DFT results

| compound | space group | system | functional | result | measured |
|---|---|---|---|---|---|
| LaAgCdAs₂ | P3m1 | - | r2SCAN+rVV10 | volume 23.9 Å³ per atom | - |
| BaZrO₃ | Imma | - | DFT-HSE06 | calculated band gap 4.70 eV | BaZrO3 (cubic perovskite, Pm-3m): band gap = 5.33 eV |
| Be₂Ti₃N₄ | R3̄m | - | DFT-PBE | magnetic moment 0.00 μB per atom | - |
| LiBeN | Pbcm | - | rev-vdW-DF2 | density 2.29 g/cm³ | - |
| CsTlF₃ | R3̄ | - | DFT-r2SCAN | formation energy -2.45 eV per atom | - |
| CuAl₂ | Pnma | - | DFT (LDA) | formation energy -0.13 eV per atom | CuAl2 (θ, I4/mcm): formation enthalpy = -40.2 kJ/mol |
| Sr2CoNbO6 | Fm-3m | - | r2SCAN+U | formation energy -2.80 eV per atom | - |
| KCu₂S₂ | I4/mmm | wavelength: 1064, thickness: 10 | DFT-PBEsol | least plasma energy over polarisations 1.42 eV; ratio of the second-greatest to the greatest of the three principal plasma energies 1; width of the clear window above the lowest plasmon 0.53 eV; reflectance at 1064 nm 59 %; plasmonic quality −ε1/ε2 at 1064 nm 2.09; lightness L* 53 | - |